A sheet of CuCl2 (+1.2% uniaxial strain in its plane, at right angles to a shortest lattice vector) was studied in DFT (LDA) (remark: doubtful), where its work function equals 6.8 eV.
K2CdCl4 (C2/m) was studied in HSE06+BSE, where its binding energy of the lowest direct exciton equals 0.985 eV, its energy of the lowest bright exciton equals 4.425 eV and its refractive index at 589 nm with excitons equals 1.810.
Within OFR2, RhAgCuAl5 (P3m1) is found to have a density of states within about 0.2 eV of the Fermi level of 0.328 states/eV per atom.
Na2ZnSiSe4 (I-4) (under 2 GPa) was studied in hybrid DFT (HSE06), where its mean electron mass equals 0.23 electron masses.
NbPbAs (P4/nmm) was studied in DFT (r2SCAN), where its energy of formation equals 0.2 eV per atom.
Within SevenNet-l3i5 (machine-learned potential), Ni (Im-3m) (remark: doubtful: the cell is unstable against strain in DFT) is found to have an elastic constant C11 of 195.9 GPa, an elastic constant C12 of 240.4 GPa and an elastic constant C44 of 146.5 GPa.
MgAu2Al (Fm-3m) was studied in PET-OMat-S (machine-learned potential), where its volume equals 17 Å³ per atom.
AlB5N5P (P-6m2) was studied in MACE-MPA-0 (machine-learned potential) (remark: doubtful: it includes the strain energy of another functional's geometry), where its energy of formation equals 1.0 eV per atom.
Within SOGGA11, Hg5Se4Te (R3m) (under biaxial strain of +1.5% in the (0001) plane) is found to have a volume of 35 Å³ per atom.
BaSrZn2Sn2 (P-3m1) (under biaxial strain of -0.8% in the (0001) plane) was studied in MACE-MPA-0 (machine-learned potential), where its volume equals 30 Å³ per atom.
strontium nickelate (SrNiO3) (P63mc) (under biaxial strain of -2.25% in the (11-20) plane) was studied in SCAN0, where its theoretical smallest direct gap equals 4.199 eV.
BeZn2SeTe2 (Imm2) was studied in mBJ, where its mean electron mass equals 0.44 electron masses.